DFT results

We ran hybrid DFT (HSE06) on a neutral Pt vacancy (next to 4 Pt and 8 V) in V3Pt4Ni (space group Pmmm) (32-atom cell) and found that its density of states within about 0.4 eV of the Fermi energy is 0.673 states/eV per atom.

When CaY₂Cu (space group P4/mmm, #123) is calculated with hybrid DFT (HSE06), the density of states within about 0.4 eV of the Fermi energy is 0.753 states/eV per atom.

When Ti₂RhC (space group R3̄m, #166) is calculated with DFT (r2SCAN), the density of states within about 0.4 eV of the Fermi energy is 0.627 states/eV per atom.

When a substitutional Cd impurity at the Al site (Cd_{Al}) in fluorite-type PtAl₂ (space group Fm3̄m, #225) (1 in 16) is calculated with DFT-PBEsol, the density of states within about 0.4 eV of the Fermi energy is 0.386 states/eV per atom.

We ran DFT (LDA) on AgCu₄F₈ (space group C2/m, #12) (remark: doubtful: the average over energy may be far from the value at the Fermi level itself, and can even change the other way) and found that its density of states within about 0.4 eV of the Fermi energy is 0.526 states/eV per atom and its spin polarization near EF is -84.29 %.

We ran DFT-PBEsol on a substitutional Ta impurity at the Sc site (Ta_{Sc}) in MgScRhIn₃ (space group Pmma, #51) (1 in 4) and found that its density of states within about 0.4 eV of the Fermi energy is 0.454 states/eV per atom.

We ran hybrid DFT (HSE06) on a substitutional Co impurity at the Cu site (Co_{Cu}) in BaCu₂Ga₅ (space group Immm, #71) (1 in 8) and found that its density of states within about 0.4 eV of the Fermi energy is 0.285 states/eV per atom.

We ran HISS on a substitutional Zn impurity at the Ga site (Zn_{Ga}) (next to 5 Ga) in BaCoGa₆ (space group P4/mmm, #123) (8.33% Zn) and found that its density of states within about 0.4 eV of the Fermi energy is 0.326 states/eV per atom.